B3LYP-D4/C-PCM with no outer waters run on aqueous [Ga(NH3)3(OH)(H2O)2]²⁺, octahedral, singlet finished: O-H bond distance (most positive H) = 0.973 Å, vibrational zero-point energy = 470.7 kJ/mol, co-ordination number of the gallium centre = 6
B3LYP-D4/C-PCM with no outer waters run on [SnF(H2O)5]³⁺(aq), octahedral, S = 0 finished: O-H bond distance (most positive H) = 0.979 Å, vibrational zero-point energy = 336.3 kJ/mol, co-ordination number of the tin centre = 6
B3LYP-D4/C-PCM with no outer waters run on [Fe(OH)2(H2O)4]+ in water, distorted octahedral, sextet finished: O-H bond distance (most positive H) = 0.972 Å, vibrational zero-point energy = 323.4 kJ/mol, co-ordination number of the iron centre = 6
B3LYP-D4/C-PCM with no outer waters run on aqueous [BiF4(H2O)]⁻, distorted square pyramidal, singlet finished: O-H bond distance (most positive H) = 0.971 Å, vibrational zero-point energy = 73.9 kJ/mol, co-ordination number of the bismuth centre = 5
B3LYP-D4/C-PCM with no outer waters run on aqueous [Fe(H2NSO3)(H2O)5]²⁺, octahedral, sextet, ligand bound by 1 sulfuryl O; ligand, in any protonation state: sulfamate finished: O-H bond distance (most positive H) = 0.974 Å, vibrational zero-point energy = 436.6 kJ/mol, co-ordination number of the iron centre = 6
B3LYP-D4/C-PCM with no outer waters run on dication [Zn(C3H10N2)(H2O)4]²⁺ in water, octahedral, singlet, ligand bound by 2 amine N; ligand, in any protonation state: 1,3-diaminopropane finished: O-H bond distance (most positive H) = 0.971 Å, vibrational zero-point energy = 632.8 kJ/mol, co-ordination number of the zinc centre = 6
B3LYP-D4/C-PCM with no outer waters run on aqueous C3H3O4⁻, singlet, closed by a hydrogen bond from an acidic OH to another of its oxygens, protonated at carboxyl O; ligand, in any protonation state: malonate finished: O-H bond distance (most positive H) = 1.051 Å, vibrational zero-point energy = 165.1 kJ/mol
B3LYP-D4/C-PCM with no outer waters run on [Ti(OH)3(H2O)3]+ in water, six-coordinate, distorted octahedral, singlet spin state finished: O-H bond distance (most positive H) = 0.971 Å, vibrational zero-point energy = 292.2 kJ/mol, co-ordination number of the titanium centre = 6